Formula, Space group, Method, Compression modulus [GPa], experimental value
Ba4SrCdN2Bi2, Cmmm, SevenNet-0 (machine-learned potential), 40, -
barium metastannate (BaSnO3), R-3, rigid-ion Morse (force field), 100, "BaSnO3 (cubic, Pm-3m): bulk modulus 146 GPa (ceramic)"
V2CrFe, Fm-3m, HSE06, 261, -
Ta6HfRu, I4/mmm, PET-MAD-S 1.6 (machine-learned potential), 163, -
Zr3P4, I-43d, SevenNet-l3i5 (machine-learned potential), 150, -
Ga2Al2AsSb3, C2, r2SCAN, 59, -
ZrPt5Cu2, I4/mmm, HSE06, 213, -
Mn2FeGe3, Cmmm, r2SCAN, 122, -
CrTa2Se4, C2/m, PET-OMat-S (machine-learned potential), 69, -
TaV2C2, Immm, HSE06, 257, -
C3Br3N3, C2/c, HSE06+D3(BJ), 12, -
AgAu3Sb, C2/c, r2SCAN, 101, -